Calculated properties

HSE06 predicts that PdMn (P4/mmm) (external pressure of 3 GPa) (remark: not the ground state) has a mean density of states in a window of roughly ±0.2 eV centred on EF of 0.324 states/eV per atom, a spin polarization near EF of -16.78 % and a largest on-site spin moment of 4.453 μ_B. In the lab, PdMn (CuAuI type, P4/mmm) at ambient pressure shows an ordered moment of 4.4 μB (for Mn, 298 K, neutron diffraction).
r2SCAN gives Mg3Zn2CdS3Se3 (Cm) an effective mass of electrons of 0.20 m_0.
RPA@r2SCAN predicts that Mo3CrC2N2 (P3m1) has a formation energy of -0.25 eV atom⁻¹.
MACE-MPA-0 (machine-learned potential) predicts that PdFeS2 (P-6m2) has a formation energy of -0.26 eV atom⁻¹.